First-principles data

At the PBEsol on r²SCAN geometries level, one impact of a neutral 12 eV H atom on bare Si(100), with buckled dimers (p(2×2)) (incident along the normal, on a line that passes 1.79 Å from Si at the top and 0.84 Å from Si 1.4 Å below the top, slab at 0 K, at the moment of the greatest force on the projectile) (remark: not checked against measurements; one trajectory, not a mean) shows a potential energy V (zero for the slab at rest with the projectile far away) of 2.20 eV.
At the r2SCAN level, one impact of a neutral 5 eV O atom on rearranged form of bare β-Si3N4(0001) (incident along the normal, aimed at a point 0.1 Å from the highest Si atom, on a line that passes 0.10 Å from Si 0.6 Å below the top and 1.66 Å from N at the top, slab at 0 K, at the moment of the greatest force on the projectile) (remark: not checked against measurements; one trajectory, not a mean) shows a potential energy V (zero for the slab at rest with the projectile far away) of 3.40 eV.
At the RPBE on r²SCAN geometries level, one impact of a neutral 15 eV Ar atom on Si0.5Ge0.5(100)-(2×1), with one Cl on each dimer atom (incident along the normal, aimed at a point 0.1 Å from the middle of the widest gap between the top atoms, on a line that passes 1.85 Å from Ge 1.2 Å below the top and 0.23 Å from Ge 2.5 Å below the top, slab at 0 K, at the moment of the greatest force on the projectile) (remark: not checked against measurements; one trajectory, not a mean) shows a potential energy V (zero for the slab at rest with the projectile far away) of 11.82 eV.
At the RPBE on r²SCAN geometries level, one impact of a neutral 50 eV Ar atom on pristine (100) facet of TiN (incident normally, aim point 0.1 Å from the uppermost atom, N, path passing top-level N at 0.10 Å and Ti 2.2 Å below the top at 0.10 Å, slab at 0 K, at the instant the projectile feels the largest force) (remark: not checked against measurements; one trajectory, not a mean) shows a potential energy V (zero for the slab at rest with the projectile far away) of 20.79 eV.